Simulation summary

Q: What does r2SCAN+rVV10 give for PdNF (space group P-1)?
A: The reflectivity for light of wavelength 450 nm is 28 %, the reflectivity for light of wavelength 550 nm is 20 %, the reflectivity for light of wavelength 633 nm is 24 % and the reflectivity for light of wavelength 650 nm is 25 %.

Q: What does r2SCAN+rVV10 give for monoclinic Au$_2$InSnBi (space group C2/m)?
A: The reflectivity for light of wavelength 450 nm is 69 %, the reflectivity for light of wavelength 550 nm is 70 %, the reflectivity for light of wavelength 633 nm is 72 % and the reflectivity for light of wavelength 650 nm is 72 %.